First-principles data

r²SCAN gives LaYAu4 (P4/mmm) a C_abs/V of a small sphere in water (400–700 nm) of 19 μm²/μm³ and a C_abs/V of a small sphere in water (700–1350 nm) of 6.9 μm²/μm³. r²SCAN gives AgGa4Bi (C2/m) a C_abs/V of a small sphere in water (400–700 nm) of 8.0 μm²/μm³ and a C_abs/V of a small sphere in water (700–1350 nm) of 2.4 μm²/μm³. r²SCAN gives HfVZn4 (F-43m) a C_abs/V of a small sphere in water (400–700 nm) of 11 μm²/μm³ and a C_abs/V of a small sphere in water (700–1350 nm) of 3.9 μm²/μm³. r²SCAN predicts that Ca3Ni2In3 (C2/m) has a C_abs/V of a small sphere in water (400–700 nm) of 25 μm²/μm³ and a C_abs/V of a small sphere in water (700–1350 nm) of 5.8 μm²/μm³.